First-principles data

compound & system & method & remark & result \\
\hline
slab model of the monoclinic ZrO₂ (001) surface (P21/c, free-standing, 6 cation layers) & surface loading of 1 NH₃ for every 27 Å² of each face & r2SCAN+rVV10 & the same calculation in HSE06 missed its lab check; sensitive to the arrangement of H; the k-mesh can miss a band edge & depth of the bulk valence band maximum below the average of the two surface vacuum levels 6.51 eV \\
a free-standing (100) film of 6 cation layers cut from antipolar orthorhombic (Pbca) HfO2 & indexed on a 10.0 × 5.2 × 5.0 Å cell, with 2 HCl taken up on each face per 26 Å² cell & r2SCAN+rVV10 & the same calculation in HSE06 missed its lab check; sensitive to the arrangement of H; the k-mesh can miss a band edge & depth of the bulk valence band maximum below the average of the two surface vacuum levels 8.88 eV \\
a free-standing (101) film of 8 cation layers cut from polar orthorhombic (Pca21) Hf0.5Zr0.5O2 & polar axis c, Hf and Zr in alternate planes, at -3% biaxial strain, bare, faces named by its polarization as cut & HSE06 on r2SCAN+rVV10 geometries & not checked against measurements; the film left that phase as it relaxed, and what it became depends on the search; the k-mesh can miss a band edge & ionisation energy EI on the P+ side 6.83 eV; ionization potential of the negatively polarized surface 7.04 eV; EA of the positively polarized surface 2.26 eV; χ (P⁻ surface) 2.46 eV; calculated energy band gap (counting any surface states) 4.58 eV \\